Computed values

RhTeBr in P3m1 by LDA => B0 36 GPa
Mg2PbSnTe4 in P2/m by PET-OMat-S (machine-learned potential) => B0 42 GPa
In3BiTe2 in I4/mmm by MACE-MPA-0 (machine-learned potential) => B0 38 GPa
SnPb5SeTe5 in Pm by PET-OMat-S (machine-learned potential) => B0 31 GPa
CaNiO3 in Pm-3m by PBEsol (remark: doubtful) => B0 172 GPa
Sc2Ni2Se7 in Fd-3m by PET-OMAD-S (machine-learned potential) => B0 90 GPa
MgMnCu4Zn2 in P4/mmm by PET-OMat-S (machine-learned potential) => B0 101 GPa
AgGe2P3 in Imm2 by LDA => B0 83 GPa
Co4Pd5Ni in P2/m by EAM (force field) => B0 185 GPa
Mg5VO6 in C2/m by PBEsol => B0 168 GPa
PuSi3 in Pm-3m by MACE-MPA-0 (machine-learned potential) (remark: not the ground state) => B0 86 GPa
MgNa2SiSe4 in I-42m by PET-OMat-S (machine-learned potential) => B0 31 GPa
InAl5As4Bi2 in P3m1, in the unit cell of InAl5As4Sb2 by PBEsol => B0 63 GPa
Ni2Te in P63/mmc by PBEsol => B0 135 GPa
Cs4K2SbP in P-6m2 by PBEsol => B0 12 GPa
Mn2RuGaN in P4/mmm by PET-OMat-S (machine-learned potential) => B0 166 GPa